* AgAsO2 (space group C2/m): PBEsol ΔEf -0.73 eV atom⁻¹
* ordered KI0.5Br0.5 (space group P4/mmm): PBE ρ_calc 3.222 g/cc, average nearest-neighbor distance 3.599 Å, a 4.188 Å, c-axis lattice parameter 8.372 Å, avg. NN distance at the K site (14 neighbors) 3.868 Å
* Ti3Lu4O12 (space group R-3), -2% biaxial strain in the (0001) plane: r²SCAN a 5.273 Å, c-axis lattice parameter 25.93 Å, ρ_calc 8.263 g/cc, average nearest-neighbor distance 1.976 Å, min. Ti–1NN distance 1.910 Å, largest Ti–ligand distance in the first coordination shell 1.993 Å
* AlSc2YN4 (space group R3m): PET-MAD-S 1.6+D3(BJ) (machine-learned potential) atomic volume 11.2 A^3/atom
* Ta2CN (space group P-6m2), -1.2% uniaxial strain along [0001]: SCAN atomic volume 10.9 A^3/atom
* CdZn3O4 (space group Imm2): PBEsol ρ_calc 6.259 g/cc, average nearest-neighbor distance 2.014 Å, a 3.506 Å, lattice parameter b 9.117 Å, c-axis lattice parameter 6.185 Å, avg. NN distance at the Cd site (5 neighbors) 2.223 Å
* trigonal tellurium, +2% biaxial strain in the (0001) plane, other dimensions held: r²SCAN+D4 strain-induced change in total energy 2.538 meV atom⁻¹, mean biaxial stress (tension positive) 0.587 GPa
* Bi3SbSe3Te3 (space group Cm), +3% biaxial strain in the (001) plane: PBEsol atomic volume 31.3 A^3/atom
* W2Ta (space group Fmmm), +0.75% biaxial strain in the (001) plane: PBE a 3.240 Å, lattice parameter b 4.608 Å, c-axis lattice parameter 13.53 Å, ρ_calc 18.04 g/cc, average nearest-neighbor distance 2.749 Å, min. Ta–1NN distance 2.805 Å
* NbWS4, sheet: GFN1-xTB (tight binding) DOS within ~0.2 eV of EF 0.770 states/eV per atom
* TiRuSr2O6 (space group P4/mmm), +1.6% biaxial strain in the (001) plane: PBE atomic volume 12.6 A^3/atom
* Janus SnSSe, at 1.5 GPa: PBE+D3(BJ) atomic volume 23.0 A^3/atom